Computed values

1. regular Si-O bond near the interface of SiO2 on the polar faces of 4H-SiC, 0.1 Å into the amorphous SiO2 from interface 1, the Si face, (0001), of 4H-SiC against SiO2, total charge 0, reaction: Si-O + H2 → Si-H + H-O: HISS (remark: one path at one site in one model; not checked against measurements) E_a,rev 0.89 eV
2. gas-phase reaction Bi(OH)2 → Bi(OH) + OH: a collision-limit estimate on r²SCAN-D4//PBE0-D3(BJ) (remark: not checked against measurements) log10(k∞,max/s⁻¹) at 200 °C -11.6, log10(k∞,max/s⁻¹) at 300 °C -6.7, log10(k∞,max/s⁻¹) at 400 °C -3.2